Calculated properties

We ran r2SCAN+rVV10 on SrLa2SnN (P4/mmm) and found that its Sn 5p electron count per atom (filled states) is 3.4, its occupied Sn 5p band center relative to the Fermi level is -1.92 eV, its N 2p electron count per atom (filled states) is 4.1 and its occupied N 2p band center relative to the Fermi level is -3.08 eV.
When Ir-193 Mossbauer data on Zr6IrAs2 (P-62m) is calculated with r2SCAN, the Ir Mössbauer shift δ (w.r.t. Ir metal) is 2.82 mm/s.
When Na2ScSbS4 (Imma) is calculated with r2SCAN, the me* is 0.85 m₀.
When Tl2BaCeSe4 (P2/m) is calculated with r2SCAN+rVV10, the EFG Vzz (Ba) is -7.08 ×10²¹ V/m², the Ba-site field-gradient asymmetry parameter is 0.91, the Ba quadrupolar coupling constant CQ (absolute value) is 40.4 MHz and the highest nuclear quadrupole resonance frequency of barium is 22.8 MHz.
We ran r2SCAN on Ba11In6O3 (I4/mcm) and found that its DOS at the Fermi level is 0.66 per eV per atom.
We ran r2SCAN on Ca4AuGa (C2/c) and found that its real part of the relative permittivity at 633 nm is -8.9 and its dielectric loss factor ε″ at 633 nm wavelength is 8.3.
We ran r2SCAN+U shifted to the HSE06 gap on MgFe3(PO4)3 (P1) and found that its calculated onset energy in excess of the band gap Eg is 1.41 eV, its direct-transition absorption onset at α = 10 × 10⁴ cm⁻¹ is 3.86 eV, its absorption coefficient at 589 nm from direct transitions is 0.089 per μm and its ideal solar cell efficiency for a 0.5 μm thick absorber with direct absorption only is 3.3 %.
We ran r2SCAN on Y2NbRu2 (Immm) and found that its bandwidth of hyperbolic dispersion is 0.00 eV and its mean imaginary dielectric constant ε₂ due to interband transitions at wavelengths of 800 to 2500 nm is 41.
We ran r2SCAN on Sr3InAlSn2 (Imm2) and found that its color coordinate L* is 74, its redness (a*) is -2, its CIELAB b* is -3 and its metric chroma C*ab is 3.
When Ta2Te (P4/nmm) is calculated with r2SCAN+rVV10, the volume-normalized absorption cross section of a small nanosphere in water (400–700 nm) is 12 μm²/μm³ and the volume-normalized absorption cross section of a small nanosphere in water (700–1350 nm) is 4.6 μm²/μm³.
When Rb2MnZr3O8 (R3m) is calculated with r2SCAN+U, the net magnetic moment μ is 0.0 Bohr magnetons per atom.
We ran r2SCAN+rVV10 on C11H9F3N4O7S (P-1) and found that its C 2p electron count per atom (filled states) is 2.6, its carbon 2p band centre (filled states only, valence band top at zero) is -5.08 eV, its H 1s electron count per atom (filled states) is 0.7, its hydrogen 1s band centre (filled states only, valence band top at zero) is -5.77 eV, its O 2p electron count per atom (filled states) is 4.6 and its oxygen 2p band centre (filled states only, valence band top at zero) is -2.92 eV.